Ag2CuBrCl3 (R-3m) / r²SCAN+U / bare plasma frequency ωpl 1.33 eV / square root of the mean-square Fermi velocity 1.56 ×10⁵ m/s / electrical resistivity times electron MFP 46.7 ×10⁻¹⁶ Ω m² / lowest Drude plasma frequency 1.25 eV / largest intraband plasma frequency 1.48 eV / ρ0λ along the best axis 38.6 ×10⁻¹⁶ Ω m²
Ta2V3Mn (R-3m) / DFT (r2SCAN) / bare plasma frequency ωpl 3.89 eV / square root of the mean-square Fermi velocity 4.59 ×10⁵ m/s / electrical resistivity times electron MFP 15.7 ×10⁻¹⁶ Ω m² / lowest Drude plasma frequency 3.70 eV / largest intraband plasma frequency 4.26 eV / ρ0λ along the best axis 12.8 ×10⁻¹⁶ Ω m²
Hf2Te (hafnium telluride) (C2/m) / DFT (r2SCAN) / bare plasma frequency ωpl 2.13 eV / square root of the mean-square Fermi velocity 2.66 ×10⁵ m/s / electrical resistivity times electron MFP 32.3 ×10⁻¹⁶ Ω m² / lowest Drude plasma frequency 1.50 eV / largest intraband plasma frequency 2.88 eV / ρ0λ along the best axis 19.5 ×10⁻¹⁶ Ω m²
Ba2GaAsP (Pmmn) / r²SCAN+rVV10 / bare plasma frequency ωpl 3.41 eV / square root of the mean-square Fermi velocity 6.11 ×10⁵ m/s / electrical resistivity times electron MFP 29.1 ×10⁻¹⁶ Ω m² / lowest Drude plasma frequency 1.24 eV / largest intraband plasma frequency 5.38 eV / ρ0λ along the best axis 12.6 ×10⁻¹⁶ Ω m²
Sc2CuSn6 (Cmmm) / DFT (r2SCAN) / bare plasma frequency ωpl 4.30 eV / square root of the mean-square Fermi velocity 7.45 ×10⁵ m/s / electrical resistivity times electron MFP 21.4 ×10⁻¹⁶ Ω m² / lowest Drude plasma frequency 3.01 eV / largest intraband plasma frequency 5.01 eV / ρ0λ along the best axis 15.8 ×10⁻¹⁶ Ω m²
NiTi3S6 (nickel titanium sulfide) (R-3) / DFT (r2SCAN) / bare plasma frequency ωpl 2.03 eV / square root of the mean-square Fermi velocity 2.51 ×10⁵ m/s / electrical resistivity times electron MFP 31.9 ×10⁻¹⁶ Ω m² / lowest Drude plasma frequency 1.65 eV / largest intraband plasma frequency 2.20 eV / ρ0λ along the best axis 28.0 ×10⁻¹⁶ Ω m²
Ag2SiTe3 (Imm2) / r²SCAN+rVV10 / bare plasma frequency ωpl 0.99 eV / square root of the mean-square Fermi velocity 3.14 ×10⁵ m/s / electrical resistivity times electron MFP 173 ×10⁻¹⁶ Ω m² / lowest Drude plasma frequency 0.60 eV / largest intraband plasma frequency 1.45 eV / ρ0λ along the best axis 89.1 ×10⁻¹⁶ Ω m²
Mg8Mn intermetallic (I4/mmm) / DFT (r2SCAN) / bare plasma frequency ωpl 6.28 eV / square root of the mean-square Fermi velocity 8.28 ×10⁵ m/s / electrical resistivity times electron MFP 11.1 ×10⁻¹⁶ Ω m² / lowest Drude plasma frequency 6.05 eV / largest intraband plasma frequency 6.73 eV / ρ0λ along the best axis 9.55 ×10⁻¹⁶ Ω m²
CeBi2Cu2O4S2 (I4/mmm) / DFT (r2SCAN) / bare plasma frequency ωpl 0.88 eV / square root of the mean-square Fermi velocity 0.96 ×10⁵ m/s / electrical resistivity times electron MFP 72.0 ×10⁻¹⁶ Ω m² / lowest Drude plasma frequency 0.23 eV / largest intraband plasma frequency 1.07 eV / ρ0λ along the best axis 49.8 ×10⁻¹⁶ Ω m²
Nb2Mn4Zn3C3 (niobium manganese zinc carbide) (C2/c) / DFT (r2SCAN) / bare plasma frequency ωpl 1.82 eV / square root of the mean-square Fermi velocity 2.16 ×10⁵ m/s / electrical resistivity times electron MFP 35.1 ×10⁻¹⁶ Ω m² / lowest Drude plasma frequency 1.12 eV / largest intraband plasma frequency 2.25 eV / ρ0λ along the best axis 24.4 ×10⁻¹⁶ Ω m²
Zr6In2C (zirconium indium carbide) (P4/mmm) / DFT (r2SCAN) / bare plasma frequency ωpl 2.81 eV / square root of the mean-square Fermi velocity 2.86 ×10⁵ m/s / electrical resistivity times electron MFP 19.4 ×10⁻¹⁶ Ω m²
MgPt5As (magnesium platinum arsenide) (P4/mmm) / DFT (r2SCAN) / bare plasma frequency ωpl 4.16 eV / square root of the mean-square Fermi velocity 5.23 ×10⁵ m/s / electrical resistivity times electron MFP 16.9 ×10⁻¹⁶ Ω m² / lowest Drude plasma frequency 3.81 eV / largest intraband plasma frequency 4.32 eV / ρ0λ along the best axis 16.2 ×10⁻¹⁶ Ω m²